At the rev-vdW-DF2 level, atomic H adsorbed on Rh(211) precovered with 1.7 hfac per nm² (1.78 nm² cell, hfac: hexafluoroacetylacetonate) (remark: the layer has a lower arrangement that the search missed; the search may have missed a lower arrangement of the layer) shows a d$_{min}$(H–Rh), adsorbate H to surface Rh of 1.76 Å.
At the rev-vdW-DF2 level, atomic H adsorbed on Si-terminated MnP-type RhSi(011) (axes b < a < c) precovered with 4.4 CH2CHCH2 per nm² (A = 1.58 nm²) shows a d$_{min}$(H–Rh), adsorbate H to surface Rh of 1.60 Å.